DFT results

| compound | space group | functional | result |
|---|---|---|---|
| SrCaCrF7 | Pnma | r2SCAN+U shifted to the HSE06 gap | long-wavelength limit of the optical refractive index n_∞ 1.47; high-frequency dielectric constant 2.17; index of refraction n for 589 nm light 1.48; Δn (long-wavelength limit) 0.022; Δn(589 nm) 0.023; Abbe value 84 |
| TaNbW | C2/m | r2SCAN meta-GGA | formation enthalpy -0.05 eV atom⁻¹ |
| Ca2Ir2Zn3Al | Cm | r2SCAN meta-GGA | unscreened Drude plasma frequency ħω_p 3.77 eV; minimum Drude plasma frequency over polarization directions 2.52 eV; lowest plasmon energy 13.46 eV; −Re(ε)/Im(ε) at a wavelength of 633 nm 0.26; fraction of incident sunlight absorbed by an opaque specimen 39 %; VLT (10 nm film) 23 % |
| TlScGeSe3 | P2_1/m | r2SCAN+rVV10 | minimum germanium–selenium bond distance d_min 2.46 Å; minimum scandium–selenium bond distance d_min 2.67 Å; minimum thallium–selenium bond distance d_min 3.18 Å |
| Mg2RhAu | P4/mmm | r2SCAN meta-GGA | minimum magnesium–gold bond distance d_min 2.75 Å; minimum magnesium–rhodium bond distance d_min 2.75 Å |
| La3Rh2Ag2Ge4 | Immm | r2SCAN meta-GGA | electric field gradient V_zz at Rh -4.87 ×10²¹ V/m²; quadrupole asymmetry parameter for rhodium 0.01; electric field gradient V_zz at Ag 14.5 ×10²¹ V/m²; quadrupole asymmetry parameter for silver 0.14 |
| HoRh6Ge4 | P-6m2 | r2SCAN meta-GGA | plasma frequency 3.14 eV; root-mean-square Fermi velocity 4.15 ×10⁵ m/s; resistivity–mean free path product (ρλ) 22.5 ×10⁻¹⁶ Ω m²; ω_p,min 2.96 eV; largest principal value of ω_p 3.47 eV; resistivity scaling figure of merit ρλ for the best axis 19.0 ×10⁻¹⁶ Ω m² |
| Hf3GaC | Cmcm | r2SCAN meta-GGA | minimum hafnium–carbon bond distance d_min 2.27 Å; minimum hafnium–gallium bond distance d_min 2.83 Å |